compound; space group; method; result
NH3SO3; Pbca; r2SCAN+rVV10; "distance between the nearest nitrogen and hydrogen atoms 1.03 Å; distance between the nearest sulfur and oxygen atoms 1.44 Å"
Na2Cu2Te3; C2/m; r2SCAN+rVV10; "distance between the nearest copper and tellurium atoms 2.58 Å; distance between the nearest sodium and tellurium atoms 3.06 Å"
BaCo2In3; Cmcm; r2SCAN; "distance between the nearest cobalt and indium atoms 2.64 Å; distance between the nearest barium and indium atoms 3.56 Å"
Y3Al2; I4/mcm; r2SCAN; "first-neighbor distance r(Al–Al) 2.76 Å; distance between the nearest yttrium and aluminum atoms 2.97 Å"
ZnAl4; R-3m; r2SCAN; "distance between the nearest zinc and aluminum atoms 2.76 Å; first-neighbor distance r(Al–Al) 2.82 Å"
Ca3GaSn12; P4/mmm; r2SCAN; "distance between the nearest gallium and tin atoms 3.29 Å; first-neighbor distance r(Sn–Sn) 3.29 Å; distance between the nearest calcium and tin atoms 3.33 Å"
Y2MgRhO6; P21/c; r2SCAN; "distance between the nearest rhodium and oxygen atoms 1.98 Å; distance between the nearest magnesium and oxygen atoms 2.04 Å; distance between the nearest yttrium and oxygen atoms 2.25 Å"
NaVF4; P21/c; r2SCAN+U; "distance between the nearest vanadium and fluorine atoms 1.86 Å; distance between the nearest sodium and fluorine atoms 2.21 Å"
Ag2BiInS4; Pmn21; r2SCAN+rVV10; "distance between the nearest indium and sulfur atoms 2.43 Å; distance between the nearest silver and sulfur atoms 2.54 Å; distance between the nearest bismuth and sulfur atoms 2.61 Å"
RbEuCl3; Pnma; r2SCAN+rVV10; "distance between the nearest europium and chlorine atoms 2.83 Å; distance between the nearest rubidium and chlorine atoms 3.24 Å"
Ca2NiRhGe4; Amm2; r2SCAN; "distance between the nearest nickel and germanium atoms 2.45 Å; distance between the nearest rhodium and germanium atoms 2.51 Å; distance between the nearest calcium and nickel atoms 2.96 Å; distance between the nearest calcium and rhodium atoms 2.98 Å"
Zn2V4O9; P-1; r2SCAN+U; "distance between the nearest vanadium and oxygen atoms 1.74 Å; distance between the nearest zinc and oxygen atoms 2.00 Å"
RbMoCl6; C2/c; r2SCAN+U+rVV10; "distance between the nearest molybdenum and chlorine atoms 2.33 Å; distance between the nearest rubidium and chlorine atoms 3.43 Å"
Li4Y3MnSe8; R-3m; r2SCAN; "distance between the nearest manganese and selenium atoms 2.70 Å; distance between the nearest lithium and selenium atoms 2.77 Å; distance between the nearest yttrium and selenium atoms 2.83 Å"
BaAgAs; I41md; r2SCAN+rVV10; "distance between the nearest silver and arsenic atoms 2.63 Å; distance between the nearest barium and arsenic atoms 3.48 Å"
Ba3Bi2RuO9; P-3c1; r2SCAN; "distance between the nearest ruthenium and oxygen atoms 1.97 Å; distance between the nearest bismuth and oxygen atoms 2.18 Å; distance between the nearest barium and oxygen atoms 2.74 Å"
VPd6Au2; P-62m; r2SCAN; "distance between the nearest vanadium and palladium atoms 2.57 Å; distance between the nearest palladium and gold atoms 2.74 Å"
Mg2Ni2RhO6; C2/m; r2SCAN+U; "distance between the nearest rhodium and oxygen atoms 1.99 Å; distance between the nearest nickel and oxygen atoms 2.02 Å; distance between the nearest magnesium and oxygen atoms 2.09 Å"
C8H13ClN2O4Pd; P21/m; r2SCAN+rVV10; "distance between the nearest hydrogen and carbon atoms 1.08 Å; distance between the nearest nitrogen and carbon atoms 1.15 Å; first-neighbor distance r(C–C) 1.42 Å; distance between the nearest oxygen and chlorine atoms 1.45 Å; distance between the nearest nitrogen and palladium atoms 2.05 Å"
LiAg4F7; P1; r2SCAN; "distance between the nearest lithium and fluorine atoms 1.89 Å; distance between the nearest silver and fluorine atoms 2.09 Å"
C16H10Fe2N2O5S; P-1; r2SCAN+rVV10; "distance between the nearest hydrogen and carbon atoms 1.08 Å; distance between the nearest carbon and oxygen atoms 1.15 Å; distance between the nearest nitrogen and carbon atoms 1.34 Å; distance between the nearest iron and carbon atoms 1.74 Å; distance between the nearest carbon and sulfur atoms 1.81 Å"
Pu(SO4)2; R3; r2SCAN+U; "distance between the nearest sulfur and oxygen atoms 1.42 Å; distance between the nearest plutonium and oxygen atoms 2.22 Å"
C23H28N2O5; C2; r2SCAN+rVV10; "distance between the nearest hydrogen and nitrogen atoms 1.02 Å; distance between the nearest carbon and hydrogen atoms 1.08 Å; distance between the nearest carbon and oxygen atoms 1.21 Å; first-neighbor distance r(C–C) 1.39 Å"
BaMg5Ag2; Immm; r2SCAN; "distance between the nearest magnesium and silver atoms 2.70 Å; distance between the nearest barium and silver atoms 3.53 Å"